First-principles data

r2SCAN+rVV10 gives the band of the Hf-Cl stretch of Cl bonded to Hf (2 modes per cell) at the reacting site after the step O-HfCl3* + MeNH2 → O-HfCl2(NHMe)* + HCl (earlier: HfCl4 binds at O-H and loses Cl as HCl) on hydroxylated (101) face of α-cristobalite SiO2 with 4.9 OH nm⁻² present as single silanols (slab model with a cell area of 1.6 nm²) (remark: such values missed their lab check in r2SCAN+rVV10; the product may have lower forms; less sure, as it couples to atoms that were held) a minimum harmonic wavenumber among the band's modes of 333 cm⁻¹, a maximum harmonic wavenumber among the band's modes of 367 cm⁻¹, a harmonic wavenumber for polarization perpendicular to the surface of 364 cm⁻¹ and an IR frequency in the harmonic approximation, with the E-field along the surface of 358 cm⁻¹.